Task: estimate the r2SCAN+rVV10 result for Sr2Se2S (#109).
Answer: atomic volume 26.1 A^3/atom

Q: What does r2SCAN with independent particles and G0W0's gap, where absorption reaches 1 per μm give for double perovskite Ba2MgMoO6 (gap: G0W0, wavelength: 589, thickness: 500) (remark: by direct transitions alone, 0.31 eV above the indirect gap)?
A: The photon energy at α = 1 × 10⁴ cm⁻¹ is 4.10 eV.

Task: estimate the HSE result for cesium gold telluride (CsAuTe) (#51).
Answer: calculated bandgap 1.78 eV

Q: What does r²SCAN give for ZrV2O6F2 (P-3m1)?
A: The ε_inf is 3.67.

Task: estimate the a calculation of effective masses (r2SCAN on HSE06+D3's structure, without spin-orbit coupling) result for thallium indium diselenide (#140).
Answer: smallest principal effective mass of holes 0.31 m0, hole effective mass in the heaviest direction 1.40 m0, VB1–VB2 splitting at the VBM 1.19 eV, closest approach in energy of the next band to the lowest conduction band in the vicinity of the CBM 1.43 eV, minimum VB1–VB2 splitting over states near the VBM 1.14 eV and direction-averaged effective mass of electrons or holes, whichever is heavier (r2SCAN) 0.44 m0

Task: estimate the GGA-PBEsol result for rocksalt yttrium bismuthide.
Answer: electrical resistivity due to phonon scattering at room temperature along the least resistive direction 20.35 μΩ cm and ratio of the resistivity along the least conductive direction to that along the most conductive 1.00

Task: estimate the r2SCAN+rVV10 result for lithium orthoniobate (#63).
Answer: total magnetic moment per atom 0.00 μ_B/atom

Task: estimate the r²SCAN result for Ti3Os intermetallic (#225).
Answer: calculated bandgap 0.00 eV

Q: What does r2SCAN+rVV10 with independent particles and HSE06's gap give for rubidium lithium scandium chloride (Rb2LiScCl6) (#225)?
A: The independent-particle electronic dielectric constant is 2.99, the Abbe coefficient is 36.9, the polarization anisotropy of the absorption onset is 0.00 eV and the abs. coeff. (589 nm) is 0.00 per μm.

Task: estimate the r²SCAN result for magnesium tungsten nitride (MgWN2) (#194).
Answer: calculated Eg (direct) 1.88 eV

Task: estimate the r2SCAN+rVV10 result for Pt3Sn2Te2 (P-3m1).
Answer: enthalpy of formation -0.52 eV atom⁻¹

Task: estimate the an independent-particle absorption spectrum (r2SCAN+rVV10, shifted to HSE06's gap) result for Rb2Ge2O5 (R32) (gap: HSE06, wavelength: 589, thickness: 500).
Answer: calculated absorption onset relative to the band gap 0.32 eV, refractive index n (λ = 589 nm) 1.61 and Δn at 589 nm 0.031

Task: estimate the a calculation of masses (PBEsol's bands fitted to HSE06's, without spin-orbit coupling) result for double perovskite Ba2LuSbO6 (carriers: electrons).
Answer: effective mass m* of electrons along the axis of smallest mass from the HSE06 hybrid functional 0.36 m0, HSE06 conduction-band effective mass in the heavy-mass direction 0.36 m0, HSE06 electron DOS mass 0.35 m0, assured HSE06 electron DOS effective mass 0.35 m0, HSE06 Fermi surface complexity factor for electrons 1.0 and assured n-type complexity factor calculated with the HSE06 hybrid functional 1.0

Task: estimate the r2SCAN+rVV10 result for Ge2SiH (#166) (remark: or more).
Answer: hole effective mass in the heaviest direction 50 m0

Q: What does r²SCAN give for protactinium hydride (PaH2) (#139)?
A: The atomic volume is 11.3 A^3/atom.

Q: What does r2SCAN, of the electrons alone, at long wavelengths give for Li2Si6O13 (#37)?
A: The Δn is 0.011 and the real part of the refractive index is 1.529.